{"formula": "WC", "sg": "P6̄m2, no. 187", "case": "S bound to the C vacancy, 6 W and 8 C around the sulfur atom", "xc": "DFT (r2SCAN)", "shortest S-W distance [Å]": 2.30, "shortest S-C distance [Å]": 2.85, "distance of S from the nearest ideal C site (a vacated one) [Å]": 0.00}